DFT results

Calculations on adsorbed W cluster of size n = 4 on Cu(111) (lowest form found, unreacted with the surface) with RPBE (remark: the same calculation in r2SCAN+rVV10 missed its lab check; rests on an intact structure that is metastable against reacting with the surface) yield an island binding energy per atom with respect to well-separated adatoms (> 0 if bound) of 2.49 eV, an E_(N−1) + E_1 − E_N (adsorbed clusters and isolated adatom) of 3.06 eV, a formation energy per atom relative to the bulk metal of 2.54 eV, a per-atom atomisation energy of the adsorbed cluster into gas-phase atoms, leaving the clean slab of 5.11 eV and a fragmentation energy into adsorbed clusters of 2 and 2 atoms of 3.61 eV.
Calculations on an O atom (bonded to 2 In and 2 Zn at 1.97 to 2.23 Å) in amorphous InGaZnO4 of low density (4.75 g/cm³) (defect-free, quenched sample 2) with LAK on r2SCAN geometries (remark: such values missed their lab check; a learned potential made the glass) yield a ¹⁷O NMR quadrupolar coupling parameter C_Q of 3.84 MHz.
With DFT (r2SCAN), we obtain for oxygen solute at the Σ9 (114)[1-10] coincidence-site-lattice symmetric tilt boundary in bcc tungsten (one solute atom per 0.85 nm²) (remark: not checked against measurements) a free-surface segregation energy, ΔE_seg^FS, relative to interstitial solute in bulk W, for the lowest-energy site on either fracture surface (negative = segregation favored) of -5.18 eV.
With PBE0-D3(BJ), we obtain for the gas-phase reaction IrF5 + NH3 → IrF4(NH2) + HF a transition-state imaginary wavenumber (magnitude) of 215 cm-1, a N···H separation in the TS structure for the bond undergoing scission of 1.679 Å, an Ir···F separation in the TS structure for the bond undergoing scission of 2.142 Å, an internuclear distance of the partially formed F-H bond in the activated complex of 0.989 Å and an internuclear distance of the partially formed Ir-N bond in the activated complex of 1.930 Å.
With r2SCAN+rVV10, we obtain for the reaction N-H* + HfCp2Cl2 → N-Hf(C5H5)2Cl* + HCl (HfCp2Cl2 = dichlorobis(cyclopentadienyl)hafnium) at a full inhibitor layer of acetic acid (bound by AcOH + NH2* → C2H3O2* + NH3; 4.3 per nm²), less one molecule per cell, on a-Si3N4 with 4.3 NH2/nm² and 4.3 NH/nm² (1.16 nm² cell) (remark: not checked against measurements; a spectator ligand has slipped on or left its metal; its edge-sharing tetrahedra may be unusually reactive; one patch of a glass that a learned potential made; the slab has a lower form) an E(adsorbed products) − E(separated reactants) of 1.73 eV.
Calculations on a single Ga adatom on bare GaN(10-10) with rev-vdW-DF2 (remark: the same calculation in r2SCAN+rVV10 missed its lab check on metal adatoms) yield an energy change on adsorbing an isolated atom on the surface (negative if bound) of -2.325 eV.
Calculations on the MoO2Cl2 adsorbate on a tetragonal MoSi2(112) slab with Si termination and a pre-existing O adlayer of 12.1 atoms nm⁻² (1.24 nm² cell) with optB88-vdW//rev-vdW-DF2 (remark: the same calculation in rev-vdW-DF2 missed its lab check on clean surfaces; the surface itself rearranges; an adsorbed state may be short-lived; it may split as it lands; the layer has a lower arrangement that the search missed; may include a further rebuilding of the surface) yield an adsorbate binding energy (negative = attractive) of -1.59 eV.
Calculations on an ordered monolayer of the phosphonic acid C11H23O3P (R-PO(OH)2 → RPO3H* + ½ H2, R = undec-10-enyl) on Co(0001) (clean surface) (3.17 molecules per nm², 1 per cell) with rev-vdW-DF2 (remark: not checked against measurements; uncertain by about 0.2 μB) yield a FM slab spin moment difference, coated minus uncoated of 0.1 μB per molecule.
With r2SCAN ΔSCF on r2SCAN+rVV10 geometries, we obtain for a C atom (in C12H34N4Zr; bonded to 2 H, N and C; one of 4 alike) of reacted Zr(NEtMe)4 (turned into C12H34N4Zr (with H2 from the slab, on O)) on am-SiO2 with a surface OH concentration of 4.1 per nm² (coverage 0.69 per nm²) (remark: its lab check passed, but had no case like this; one small patch, and a learned potential made the glass; the surface is metastable, as it has a lower form; other products may be lower) an E_B(C 1s) (adsorbate-free surface E_vac = 0, calibrated to one experimental line) of 291.47 eV.
With HSE06 (partly with r2SCAN force constants) + T-matrix and Boltzmann transport, we obtain for Si on Sb's site in zinc-blende GaSb in F-43m (charge -1, no free-carrier scattering, 1e20 defects/cm³) (remark: the same calculation in r2SCAN missed its lab check on dopants that give free carriers) a mean rate of pure mass-difference scattering of phonons by defects at 0.5 THz of 0.028 ns⁻¹, a mean rate of pure mass-difference scattering of phonons by defects at 1 THz of 0.48 ns⁻¹, a mean rate of pure mass-difference scattering of phonons by defects at 1.5 THz of 4.3 ns⁻¹, a mean rate of pure mass-difference scattering of phonons by defects at 2 THz of 20 ns⁻¹ and a mean rate of pure mass-difference scattering of phonons by defects at 3 THz of 41 ns⁻¹.
With PBEsol on rescaled r2SCAN geometries, we obtain for the V_Si–N complex in RhSi in Pnma (N next to 2 Si and 3 Rh, including the vacancy's formation, N taken from N2 gas, removed Si referred to the pure element) (remark: not checked against measurements) a solution energy E_sol excluding zero-point energy of 4.16 eV and a solution energy including r2SCAN zero-point energy of 4.15 eV.
With transition-state theory on optB88-vdW//r2SCAN+rVV10, we obtain for MoO2Cl2 adsorbed on a full inhibitor layer of CF3COOH (bound by CF3COOH + OH* → C2O2F3* + H2O; 3.6 per nm²), less one molecule per cell, on amorphous Al2O3 with 7.2 OH per nm² (1.11 nm² cell, gas at 10 Pa) (remark: not checked against measurements; one patch of a glass that a learned potential made; the slab has a lower form; with estimated vibrations) a log10(equilibrium coverage) of the molecularly adsorbed species at 400 °C, as a fraction of sites and with reactions neglected of -5.8.